Within PET-OMAD-S+D3(BJ) (machine-learned potential), Sb4S2SeTe3 [Cm] is found to have a bulk modulus of 49 GPa.
CsRbPdH$_{4}$ [P$\bar{4}$n2] was studied in SevenNet-l3i5 (machine-learned potential), where its bulk modulus equals 11 GPa.
Ru$_{2}$PtGa$_{3}$ [Cmmm] was studied in MACE-MPA-0 (machine-learned potential), where its bulk modulus equals 207 GPa.
Within DFT-PBEsol, CdZnSi$_{2}$As$_{4}$ [I$\bar{4}$] is found to have a bulk modulus of 71 GPa.